| formula | space group | system | method | remark | energy of substitution [eV] |
|---|---|---|---|---|---|
| Rb2AcLaS4 | P2/m | Sb at the S position (next to 2 Ac, 1 La and 3 Rb), substituted fraction x = 1/16 | HSE06 hybrid DFT | doubtful: it includes the strain energy of another functional's geometry | 3.8 |
| MnIn2S2Se2 | Cm | Fe substituting for Mn, 1 in 4 | vdW-DF2 | doubtful: it includes the strain energy of another functional's geometry | 0.8 |
| Ir4Zn3Si | I4/mmm | In at the Zn position (14-fold site), substituted fraction x = 1/12 | MACE-MPA-0 (machine-learned potential) | - | 0.6 |
| Y3ZnN | Pnma | Ga substituting for Zn, 1 in 8 | HSE06 hybrid DFT | - | -0.7 |
| Ba2AgZn3 | Fmmm | Au at the Ag position, substituted fraction x = 1/4 | mBEEF | doubtful: it includes the strain energy of another functional's geometry | -1.0 |
| TaRhSi | Pnma | vanadium at the Ta position, substituted fraction x = 1/8 | HSE06 hybrid DFT | - | 0.7 |
| Ca3MnN3 | Cmcm | C substituting for N (5-fold site), 1 in 12 | r2SCAN meta-GGA | - | 2.2 |
| TaMoTe4 | - | Bi at the Te position (site 2 of 4) in a sheet, substituted fraction x = 1/24 | DFT-LDA | doubtful: it includes the strain energy of another functional's geometry | 1.1 |
| MgAl2O4 | Cmcm | Te substituting for Al, 1 in 12 | r2SCAN meta-GGA | - | 10.5 |
| LaMn2BSi2 | P4/mmm | Ga at the B position, substituted fraction x = 1/4 | SevenNet-l3i5 (machine-learned potential) | - | 1.5 |
| NaLa2RuO6 | P21/c | Re at the Ru position, substituted fraction x = 1/4 | DFT (PBEsol) | not the ground state | -2.5 |
| scheelite-type yttrium orthovanadate | - | Ag at the Y position, substituted fraction x = 1/4 | DFT (PBEsol) | - | 11.6 |